zinc-blende GaP (F-43m, No. 216), interstitial Mo diffusion, path: the lowest for long-range travel, charge 0
functional: r2SCAN
remark: a change of spin could lower the barrier; not checked against measurements
migration energy Em at ΔV/V0 = -1.5% (hydrostatic): 1.841 eV
migration energy Em at ΔV/V0 = +1.5% (hydrostatic): 1.561 eV
lowest migration barrier over all orientations under -2% biaxial strain in the (001) plane: 1.816 eV
lowest migration barrier over all orientations under +2% biaxial strain in the (001) plane: 1.423 eV
activation energy for migration in the most favorable orientation, uniaxially stressed along [110] to -1% strain: 1.697 eV
activation energy for migration in the most favorable orientation, uniaxially stressed along [110] to +1% strain: 1.610 eV

InGaZnO4 (amorphous, surface OH: 6.9 nm⁻²), band of the bend of OH bonded to Ga (mixed with the bend of OH bonded to two Zn; one mode per cell) at the reacting site before the step O-SiH3* + H2O → O-SiH2(OH)* + H2 (earlier: SiH3(NiPr2) binds at O-H and loses NiPr2 as HNiPr2), A_cell = 1.2 nm²
functional: PBEsol
remark: not checked against measurements; one small patch, and a learned potential made the glass; rough, from few k-points
absolute IR intensity A per cell (E ∥ surface, both directions summed): 110 km/mol